DFT results

Compound, Space group, Functional, Result
Be2GeO4, P21/c, DFT (r2SCAN), K_0 119 GPa
KAg2As, "I41/amd, tetragonal", HSE06+D3, calculated bandgap 0.78 eV
PbInSeI, "Pmn21, orthorhombic", hybrid DFT (HSE06), calculated smallest valence-to-conduction band separation at the same k-point 1.48 eV; calculated fundamental gap including spin–orbit effects 1.13 eV
Ca2InGa2Si3O12F, P21/m, hybrid DFT (HSE06), calculated smallest valence-to-conduction band separation at the same k-point 5.59 eV